DFT results

## Cu₂ZrSe₃ in C2/m, no. 12, holes
r2SCAN + spin-orbit coupling results
remark: The undoped crystal's own electrons and holes change the coefficient by 10 μV/K or more up to 10¹⁸ per cm³ at 600 K and up to 10¹⁹ at 900 K, and the second set's often at heavier doping and lower temperature too. Those values, of which some even have their sign reversed, hang on the gap, and on giving electrons and holes the same relaxation time. r2SCAN usually makes a gap too narrow. HSE06 gives these bands a gap of 1.01 eV
Seebeck coefficient at 900 K (doping 1e+18 per cm³): -79 μV/K
Seebeck coefficient at 900 K (doping 1e+19 per cm³): 166 μV/K
Seebeck coefficient at 900 K (doping 1e+20 per cm³): 317 μV/K
Seebeck coefficient at 900 K (doping 1e+21 per cm³): 163 μV/K

## FeRh2S4 in Fd-3m
r²SCAN results
formation energy: -0.6 eV/atom

## Y₃Zn₁₁ in Immm, no. 71
r²SCAN results
mean on site force constant (Y): 98 N/m
mean on site force constant (Zn): 83 N/m

## tetragonal chalcocite (Cu₂S)
r²SCAN results
formation energy: -0.2 eV/atom
lab value: Cu2S (phase not stated): formation enthalpy = -79.5 kJ/mol

## Ta₂O₅ in Pmma, no. 51, electrons as charge carriers
HSE06 + spin-orbit coupling results
Seebeck coefficient at 300 K (doping 1e+18 per cm³): -466 μV/K
Seebeck coefficient at 300 K (doping 1e+19 per cm³): -271 μV/K
Seebeck coefficient at 300 K (doping 1e+20 per cm³): -106 μV/K
Seebeck coefficient at 300 K (doping 1e+21 per cm³): -45 μV/K

## Ba₂NdRuO₆ in C2/m, no. 12
r²SCAN results
remark: 4f levels left out
energy above hull: 0.0 meV/atom
density: 6.65 g/cm³
net moment without 4f moments: 0.00 μB per formula unit

## CuGaSeS in Cc, no. 9
HSE06 + spin-orbit coupling results
undoped Seebeck coefficient (best conducting, 900 K): -502 μV/K
undoped Seebeck coefficient (second, 900 K): -706 μV/K
undoped Seebeck coefficient (third, 900 K): -630 μV/K

## half-Heusler HfRhSb in F-43m, electrons
r2SCAN + spin-orbit coupling results
remark: The undoped crystal's own electrons and holes change the coefficient by 10 μV/K or more up to 10¹⁸ per cm³ at 900 K, and the second set's often at heavier doping and lower temperature too. Those values hang on the gap, and on giving electrons and holes the same relaxation time. HSE06 gives these bands a gap of 1.44 eV
highest power factor over relaxation time (300 K): 20 ×10¹⁰ W/(m K² s)
highest power factor over relaxation time (600 K): 56 ×10¹⁰ W/(m K² s)
highest power factor over relaxation time (900 K): 94 ×10¹⁰ W/(m K² s)

## Janus SnSeS
r²SCAN results
remark: signs depend on the cell's orientation
second-harmonic coefficient (d22): -13.6 pm/V
second-harmonic coefficient (d33): -12.7 pm/V
second-harmonic coefficient (d31): -6.30 pm/V

## BaGa(BO₃)F₂ in P6₃/m, no. 176, electrons as charge carriers
r2SCAN + spin-orbit coupling results
Seebeck coefficient at 600 K (doping 1e+18 per cm³): -493 μV/K
Seebeck coefficient at 600 K (doping 1e+19 per cm³): -297 μV/K
Seebeck coefficient at 600 K (doping 1e+20 per cm³): -125 μV/K

## ordered CdTe₀.₇₅Se₀.₂₅ in Pmm2, no. 25, holes
r2SCAN + spin-orbit coupling results
remark: The undoped crystal's own electrons and holes change the coefficient by 10 μV/K or more up to 10¹⁸ per cm³ at 900 K, and the second set's often at heavier doping and lower temperature too. Those values hang on the gap, and on giving electrons and holes the same relaxation time. r2SCAN usually makes a gap too narrow. HSE06 gives these bands a gap of 1.16 eV
Seebeck coefficient at 300 K (doping 1e+18 per cm³): 437 μV/K
Seebeck coefficient at 300 K (doping 1e+19 per cm³): 254 μV/K
Seebeck coefficient at 300 K (doping 1e+20 per cm³): 118 μV/K
Seebeck coefficient at 300 K (doping 1e+21 per cm³): 29 μV/K

## Rb₂SiS₃ in C2/m, no. 12, electrons as charge carriers
r2SCAN + spin-orbit coupling results
highest power factor over relaxation time (300 K): 5.0 ×10¹⁰ W/(m K² s)
highest power factor over relaxation time (600 K): 13 ×10¹⁰ W/(m K² s)
highest power factor over relaxation time (900 K): 19 ×10¹⁰ W/(m K² s)